clean (110) surface of tungsten, reaction C8H20NSi* + H2O → SiMe2(nBu)(NMe2) + OH* at a full inhibitor layer of butyl(dimethylamino)dimethylsilane (bound by SiMe2(nBu)(NMe2) → SiC8H20N* + ½ H2; 2.0 per nm²), lateral cell area: 1.48 nm² by rev-vdW-DF2//r2SCAN+rVV10 (remark: r2SCAN+rVV10 missed its lab check on layers' densities and losses; a higher saddle may lie on the way) -> activation barrier (from the adsorbed state) 0.73 eV, transition-state energy (relative to the separated reactants) 0.60 eV